formula; case; functional; remark; average anion displacement relative to the cations [Å]; path-averaged dynamical charge of the anion [e]
La-doped polar orthorhombic HfO₂ (Pca2₁) with La on 6.25% of cation sites and charge-compensating vacancies on 1.56% of O sites; ε = +3% (biaxial), (111) film, Hf₃₀La₂O₆₃ SQS supercell, uniform P reversal along the tetragonal-mediated path; r2SCAN+rVV10; the tetragonal structure is no minimum here, so the path may pass by others; 0.432; -1.90